Simulation summary

| Formula | Case | Method | Remark | Result |
|---|---|---|---|---|
| amorphous Ga-Zn mixed oxide with a molar Ga-to-Zn ratio of 5:1 | Ga atom (bonded to 4 O; 3.94 Å from the defect) at an O vacancy (charge +2; the missing O was bonded to 3 Ga; nearest metals Ga at 1.9 Å, Ga at 2.2 Å, Ga at 2.3 Å, Ga at 3.0 Å and Ga at 3.5 Å) | HSE06 on r2SCAN geometries | such values missed their lab check; a learned potential made the glass; the sign means little, as η is near 1 | quadrupole coupling C_Q of ⁷¹Ga -17.2 MHz |
| amorphous In-Ga mixed oxide with a molar In-to-Ga ratio of 1:5 | Ga atom (bonded to 5 O; 3.62 Å from the defect) at an O vacancy holding two H (charge 0; as two H on metals; the missing O was bonded to 3 Ga; nearest metals Ga at 2.0 Å, Ga at 2.1 Å, Ga at 2.5 Å, Ga at 3.4 Å and In at 3.5 Å) | r²SCAN | such values missed their lab check; a learned potential made the glass | quadrupole coupling C_Q of ⁷¹Ga 13.5 MHz; field-gradient asymmetry η 0.39 |
| amorphous mixed oxide of indium, gallium and zinc in the atomic proportions 1:4:1 | Ga atom (bonded to 4 O at 1.83 to 1.86 Å), no defects, quench #4 | r²SCAN | such values missed their lab check; a learned potential made the glass | quadrupole coupling C_Q of ⁷¹Ga -8.4 MHz; field-gradient asymmetry η 0.64 |
| amorphous Ga-Zn mixed oxide with a molar Ga-to-Zn ratio of 2:1 | Ga atom (bonded to 5 O at 1.84 to 2.04 Å), no defects, quench #8 | HSE06 on r2SCAN geometries | such values missed their lab check; a learned potential made the glass; the sign means little, as η is near 1 | quadrupole coupling C_Q of ⁷¹Ga -11.8 MHz |